Computed values

| crystal | space group | system | functional | surface energy γ [J m⁻²] |
|---|---|---|---|---|
| MoCo5 | P-62m | (10-10) surface, 7.5 Å film | r2SCAN+rVV10 | 3.0 |